Computed values

crystal & symmetry & system & functional & result & measured \\
\hline
Zr$_2$HfS$_5$Te & P1, #1 & (001) in-plane biaxial strain of +2% & rev-vdW-DF2 & reciprocal of the direction-averaged inverse hole effective mass 0.722 m0; strain energy per atom 7.724 meV atom⁻¹; direction-averaged in-plane stress σ$_{ip}$ (positive for tension) 2.572 GPa & - \\
C$_7$H$_8$S & P2$_1$, #4 & (010) in-plane biaxial strain of +1.2% & r2SCAN+D4 & volume 10 A^3/atom & - \\
HfSiO$_4$ & F$\bar{4}$3m, #216 & ε_[110] = +2.4%, uniaxial & GW (G₀W₀@PBE) & calculated band gap 7.0 eV & unstrained HfSiO4 (amorphous): band gap 6.0 eV \\
HfZnCuLiS$_4$ & P222, #16 & ε_[010] = -1%, uniaxial & r²SCAN & reciprocal of the direction-averaged inverse hole effective mass 1.485 m0; strain energy per atom 0.255 meV atom⁻¹; σ$_{uniaxial}$ (tensile > 0) -0.371 GPa & - \\